Simulation summary

As substituting for C (site 1 of 2) in CSi3 (P3m1) (1 in 8) was studied in DFT-LDA (remark: doubtful: it includes the strain energy of another functional's geometry), where its energy of substitution equals 0.15 eV.
A substitutional cadmium impurity at the thallium site in TlBi₂ (No. 191) (1 in 12) was studied in GGA-PBE, where its energy of substitution equals 0.16 eV.
Within HSE06@PBE, BaCdSbF(100) surface (No. 129) (7.0 Å film) is found to have a computed smallest valence-to-conduction band gap at the same k-point of 0.976 eV.
Within r2SCAN meta-GGA, Hg₂PbSn (No. 65) (remark: doubtful: it includes the strain energy of another functional's geometry) is found to have a formation energy from the elements of 0.09 eV per atom.
Within GGA-PBEsol, PdCo3Ni3AgIn4 (Pm) is found to have a computed band-gap energy of 0.00 eV.
Within rev-vdW-DF2, a sheet of YTe3 (Cmcm) (1 layer) (remark: doubtful) is found to have a DOS within ~0.2 eV of EF of 0.236 states/eV per atom.
Cd₃ZnSeSTe₂ (No. 8) was studied in GGA-PBE, where its electron band mass equals 0.06 mₑ.
Within GGA-PBEsol, a substitutional nitrogen impurity at the oxygen site (next to 1 Ir) in KLaIrO₄ (No. 107) (12.5% N) (remark: doubtful) is found to have a DOS within ~0.4 eV of EF of 0.609 states/eV per atom.